Within r2SCAN+rVV10, C16H14O5 (space group P-1, No. 2) is found to have an electron density of states mass of 3.8 m_e, an effective density of conduction states at 300 K of 1.8e+20 per cm³, a distance to the next conduction band of 0.20 eV, a hole mass of 6.4 m_e, a hole density of states mass of 6.4 m_e and an effective density of valence states at 300 K of 4e+20 per cm³.

Within DFT-r2SCAN, Rb2YPuO4 (space group P2/m) is found to have an electron density of states mass of 0.84 m_e, an effective density of conduction states at 300 K of 1.9e+19 per cm³, a distance to the next conduction band of its spin of 0.07 eV, a hole mass of 33 m_e, a hole density of states mass of 14 m_e and an effective density of valence states at 300 K of 1.3e+21 per cm³.

CrMn2Pb2O9 (space group P-1, No. 2) was studied in r2SCAN+U, where its electron density of states mass equals 2.0 m_e, its effective density of conduction states at 300 K equals 6.9e+19 per cm³, its distance to the next conduction band of its spin equals 0.01 eV, its distance to the conduction bottom of the other spin equals 0.20 eV, its hole mass equals 7.4 m_e and its hole density of states mass equals 4.5 m_e.

Within DFT-r2SCAN, RhLaH4 (space group Immm, No. 71) is found to have an electron density of states mass of 0.41 m_e, an effective density of conduction states at 300 K of 6.6e+18 per cm³, a distance to the next conduction band of 2.20 eV, a hole mass of 0.55 m_e, a hole density of states mass of 2.1 m_e and an effective density of valence states at 300 K of 7.9e+19 per cm³.

NaCs2SbCl6 double perovskite was studied in r2SCAN+rVV10, where its electron density of states mass equals 1.6 m_e, its effective density of conduction states at 300 K equals 5.2e+19 per cm³, its distance to the next conduction band equals 0.71 eV, its hole mass equals 2.5 m_e, its hole density of states mass equals 8.4 m_e and its effective density of valence states at 300 K equals 6.1e+20 per cm³.

Within r2SCAN+rVV10, C6H6ClN (space group Pnma) is found to have an electron density of states mass of 0.97 m_e, an effective density of conduction states at 300 K of 2.4e+19 per cm³, a distance to the next conduction band of 0.45 eV, a hole mass of 2.5 m_e, a hole density of states mass of 3.9 m_e and an effective density of valence states at 300 K of 2e+20 per cm³.

Within DFT-r2SCAN, YEuSi4N7 (space group P63mc, No. 186) is found to have an electron density of states mass of 0.56 m_e, an effective density of conduction states at 300 K of 1.1e+19 per cm³, a distance to the next conduction band of its spin of 0.00 eV, a distance to the conduction bottom of the other spin of 0.12 eV, a hole mass of 16 m_e and a hole density of states mass of 11 m_e.

Within r2SCAN+rVV10, C10H8N2S2 (space group P21/c, No. 14) is found to have an electron density of states mass of 3.5 m_e, an effective density of conduction states at 300 K of 1.7e+20 per cm³, a distance to the next conduction band of 0.00 eV, a hole mass of 1.7 m_e, a hole density of states mass of 3.0 m_e and an effective density of valence states at 300 K of 1.3e+20 per cm³.

Mn4MgO8 (space group R-3m, No. 166) was studied in r2SCAN+U, where its electron density of states mass equals 12 m_e, its effective density of conduction states at 300 K equals 9.8e+20 per cm³, its distance to the next conduction band of its spin equals 0.01 eV, its hole mass equals 1.9 m_e, its hole density of states mass equals 6.3 m_e and its effective density of valence states at 300 K equals 4e+20 per cm³.

NbCrBiO6 (space group Cmm2, No. 35) was studied in r2SCAN+U, where its electron density of states mass equals 0.63 m_e, its effective density of conduction states at 300 K equals 1.2e+19 per cm³, its distance to the next conduction band of its spin equals 1.79 eV, its distance to the conduction bottom of the other spin equals 0.04 eV, its hole mass equals 1.5 m_e and its hole density of states mass equals 2.1 m_e.

Ba6Bi2PN (space group P21/c) was studied in r2SCAN+rVV10, where its electron density of states mass equals 0.69 m_e, its effective density of conduction states at 300 K equals 1.4e+19 per cm³, its distance to the next conduction band equals 0.07 eV, its hole mass equals 0.87 m_e, its hole density of states mass equals 1.3 m_e and its effective density of valence states at 300 K equals 3.9e+19 per cm³.

Within DFT-r2SCAN, ZrSc2CaO6 (space group R3, No. 146) is found to have an electron density of states mass of 16 m_e, an effective density of conduction states at 300 K of 1.6e+21 per cm³, a distance to the next conduction band of 0.01 eV, a hole mass of 3.8 m_e, a hole density of states mass of 8.7 m_e and an effective density of valence states at 300 K of 6.4e+20 per cm³.

MgP4 (space group P21/c, No. 14) was studied in DFT-r2SCAN, where its electron density of states mass equals 0.84 m_e, its effective density of conduction states at 300 K equals 1.9e+19 per cm³, its distance to the next conduction band equals 0.69 eV, its hole mass equals 0.50 m_e, its hole density of states mass equals 0.54 m_e and its effective density of valence states at 300 K equals 1e+19 per cm³.

MgHo2Se4 (space group Fd-3m, No. 227) was studied in r2SCAN+rVV10, where its electron density of states mass equals 0.38 m_e, its effective density of conduction states at 300 K equals 5.9e+18 per cm³, its distance to the next conduction band equals 0.51 eV, its hole mass equals 0.95 m_e, its hole density of states mass equals 2.2 m_e and its effective density of valence states at 300 K equals 8.2e+19 per cm³.

Within r2SCAN+rVV10, C15H19NO5 (space group P-1, No. 2) is found to have an electron density of states mass of 8.3 m_e, an effective density of conduction states at 300 K of 6e+20 per cm³, a distance to the next conduction band of 0.07 eV, a hole density of states mass of 23 m_e, an effective density of valence states at 300 K of 2.8e+21 per cm³ and a distance to the next valence band of 0.00 eV.

NiCr2PaO8 (space group I-4m2) was studied in r2SCAN+U, where its electron density of states mass equals 4.0 m_e, its effective density of conduction states at 300 K equals 2e+20 per cm³, its distance to the next conduction band of its spin equals 0.63 eV, its distance to the conduction bottom of the other spin equals 0.96 eV, its hole mass equals 1.7 m_e and its hole density of states mass equals 2.3 m_e.